With PBEsol, we obtain for the scandium tin silicide Sc3Sn2Si3 in P-62m (remark: doubtful: the cell and its end members may not have kept one structure) an energy of mixing from Sc3Si5 and Sc3Sn5 in the P-62m structure of 106.0 meV/atom.